DFT results

crystal, symmetry, case, method, result
Fe6SiGe2, "P31m, No. 157", "neutral Fe-site vacancy (4-fold site), 27 atoms per supercell", PBEsol+DMFT, largest lasting magnetic moment of any d shell in the paramagnetic regime 1.907 μ_B; largest instantaneous d-electron local moment 2.351 μ_B
Mg3Pd12Al, P4/mmm, "neutral Mg vacancy (site 1 of 2), 32-atom cell", PBEsol+DMFT, largest lasting magnetic moment of any d shell in the paramagnetic regime 0.112 μ_B; largest instantaneous d-electron local moment 0.688 μ_B
Ni5In2Sn, "Cmmm, No. 65", -, PBEsol+DMFT, largest lasting magnetic moment of any d shell in the paramagnetic regime 0.125 μ_B; largest instantaneous d-electron local moment 1.002 μ_B; effective mass enhancement 1.421
D03 triiron aluminide, -, -, PBEsol+DMFT, largest lasting magnetic moment of any d shell in the paramagnetic regime 2.207 μ_B; largest instantaneous d-electron local moment 2.537 μ_B
ScMnFeB2, "I-4m2, No. 119", "B-site Cl, 25% Cl-doped", PBEsol+DMFT, largest lasting magnetic moment of any d shell in the paramagnetic regime 1.623 μ_B; largest instantaneous d-electron local moment 2.402 μ_B
Fe7Ni, R-3m, -, PBEsol+DMFT, largest lasting magnetic moment of any d shell in the paramagnetic regime 2.111 μ_B; largest instantaneous d-electron local moment 2.520 μ_B
Fe2CoSn, "F-43m, No. 216", "neutral Sn on the Co site, 32 atoms per supercell", PBEsol+DMFT, largest lasting magnetic moment of any d shell in the paramagnetic regime 2.494 μ_B; largest instantaneous d-electron local moment 2.701 μ_B
Ca2CoNi3As4, "C222, No. 21", "Ni-site Fe (4-fold site), 1-in-9 replacement", PBEsol+DMFT, largest lasting magnetic moment of any d shell in the paramagnetic regime 1.884 μ_B; largest instantaneous d-electron local moment 2.406 μ_B
FePd2Au, P4/mmm, -, PBEsol+DMFT, largest lasting magnetic moment of any d shell in the paramagnetic regime 2.865 μ_B; largest instantaneous d-electron local moment 2.994 μ_B
TiTaRu2, "Cmmm, No. 65", "Ti-site Hf (site 2 of 2), 1-in-6 replacement", PBEsol+DMFT, largest lasting magnetic moment of any d shell in the paramagnetic regime 0.120 μ_B; largest instantaneous d-electron local moment 1.565 μ_B
Fe2CoSn3, Cmmm, -, PBEsol+DMFT, largest lasting magnetic moment of any d shell in the paramagnetic regime 1.582 μ_B; largest instantaneous d-electron local moment 2.195 μ_B
L10 NiFe, P4/mmm, -, PBEsol+DMFT, largest lasting magnetic moment of any d shell in the paramagnetic regime 2.235 μ_B; largest instantaneous d-electron local moment 2.586 μ_B